First-principles data

With LDA, we obtain for rhombohedral Cd4 Mg1 S5(11-20) surface in R3m, no. 160 (8.2 Å film) an electron affinity of 4.17 eV. With SOGGA, we obtain for a thin film exposing the (100) face of Ag1 Ga1 S4 Zn2 (about 11 Å thick ({110} on the underlying tetragonal axes), with Se for the outermost S) an electron affinity of 4.47 eV. With LDA, we obtain for monoclinic S1 Se4 Sn5(100) surface in C2/m, no. 12 (12.1 Å film) an electron affinity of 4.26 eV. With r2SCAN+D3(BJ), we obtain for an isolated sheet of monoclinic O6 Sb2 U1 in C2/m, no. 12 (1 layer) an electron affinity of 4.16 eV.